ScNbB₄ (No. 71) was studied in DFT (r2SCAN), where its bulk modulus K equals 249 GPa.

FeCrO₂F₂ (No. 25) was studied in r²SCAN+U+rVV10, where its B/G equals 1.48, its longitudinal elastic wave velocity (v_l) equals 5.82 km/s, its sound velocity v_T (shear mode) equals 3.47 km/s, its Debye sound velocity v_D equals 3.84 km/s, its Θ_D equals 516 K and its κ_min equals 1.4 W m⁻¹ K⁻¹.

Within DFT (r2SCAN), LaPu2O6 (Immm) is found to have a theoretical energy gap including spin-orbit interaction of 0.00 eV.

Within DFT (r2SCAN), Sc₃TiN₄ (No. 65) is found to have an ε_2^inter(3 eV) of 5.0 and an ε_2^inter(5 eV) of 6.9.

Within DFT (r2SCAN), CaYCu₂Ga₄ (No. 38) is found to have an unscreened plasma energy of the conduction electrons of 3.72 eV, a minimum Drude plasma frequency over polarization directions of 3.62 eV, an energy of the lowest-lying plasmon of 13.81 eV, a LSPR quality factor −ε′/ε″ (λ = 633 nm) of 0.08, a solar absorptance of an opaque sample of 41 % and a fraction of daylight transmitted by a 10-nm-thick film of 20 %.

TlAuPSe₂S (No. 12) was studied in r²SCAN+rVV10, where its average Bader volume of Tl equals 29.2 Å3, its average Bader volume of Au equals 25.5 Å3, its average Bader volume of P equals 13.1 Å3, its average Bader volume of Se equals 27.9 Å3 and its average Bader volume of S equals 28.2 Å3.

NbCo4Ni (F-43m) was studied in r²SCAN + spin-orbit coupling, where its orbital moment per Nb atom (M ∥ a) equals -0.013 μ_B, its orbital moment per Co atom (M ∥ a) equals 0.072 μ_B and its orbital moment per Ni atom (M ∥ a) equals 0.022 μ_B.

Within r²SCAN shifted to the HSE06 gap, ZnO2 (Pa-3) is found to have a refractive index extrapolated to infinite wavelength of 1.86, an optical permittivity ε_opt of 3.48, an index of refraction at 589 nm of 1.89, a constringence of 44, a direct absorption onset at α = 1 μm⁻¹ of 4.69 eV and a theoretical optical absorption onset relative to E_g of 0.22 eV.